First-principles data

Formula, Symmetry, Method, Result
Zn₅Ag₄Nb, P4/mmm, DFT-r2SCAN, interband imaginary permittivity ε″ at 3 eV 11; interband imaginary permittivity ε″ at 5 eV 5.7
Tc₃Nb₂Ta, P4/mmm, DFT-r2SCAN, interband imaginary permittivity ε″ at 3 eV 29; interband imaginary permittivity ε″ at 5 eV 20
Pt₄Ir₂W, C2/m, DFT-r2SCAN, interband imaginary permittivity ε″ at 0.5 eV 158; interband imaginary permittivity ε″ at 0.75 eV 100; interband imaginary permittivity ε″ at 1 eV 75; interband imaginary permittivity ε″ at 1.25 eV 56; interband imaginary permittivity ε″ at 1.5 eV 43; interband imaginary permittivity ε″ at 2 eV 38
Ru₄V₃Ge, R-3m, DFT-r2SCAN, interband imaginary permittivity ε″ at 0.5 eV 50; interband imaginary permittivity ε″ at 0.75 eV 37; interband imaginary permittivity ε″ at 1 eV 26; interband imaginary permittivity ε″ at 1.25 eV 27; interband imaginary permittivity ε″ at 1.5 eV 39; interband imaginary permittivity ε″ at 2 eV 43
Ga₃RuY₃, C2/m, DFT-r2SCAN, interband imaginary permittivity ε″ at 0.5 eV 57; interband imaginary permittivity ε″ at 0.75 eV 37; interband imaginary permittivity ε″ at 1 eV 32; interband imaginary permittivity ε″ at 1.25 eV 26; interband imaginary permittivity ε″ at 1.5 eV 22; interband imaginary permittivity ε″ at 2 eV 16
PdMo₅Ta₆, Immm, DFT-r2SCAN, interband imaginary permittivity ε″ at 3 eV 18; interband imaginary permittivity ε″ at 5 eV 15
ZnAg₂Ca, Cmcm, DFT-r2SCAN, interband imaginary permittivity ε″ at 3 eV 2.9; interband imaginary permittivity ε″ at 5 eV 4.3
Mn₂TiB₄, Immm, DFT-r2SCAN, interband imaginary permittivity ε″ at 3 eV 14; interband imaginary permittivity ε″ at 5 eV 9.1